MgPd15In4 (P4/mmm) by r²SCAN -> reflectance (450 nm) 60 %, reflectance (550 nm) 67 %, reflectance (633 nm) 64 %, reflectance (650 nm) 64 %
PdAu8Sn2 (Immm) by r²SCAN -> reflectance (450 nm) 60 %, reflectance (550 nm) 67 %, reflectance (633 nm) 70 %, reflectance (650 nm) 70 %
Ni3GaGe3 (R-3) by r²SCAN -> reflectance (450 nm) 52 %, reflectance (550 nm) 53 %, reflectance (633 nm) 54 %, reflectance (650 nm) 54 %
ScZrSb2 (R-3m) by r²SCAN+rVV10 -> reflectance (450 nm) 43 %, reflectance (550 nm) 41 %, reflectance (633 nm) 44 %, reflectance (650 nm) 43 %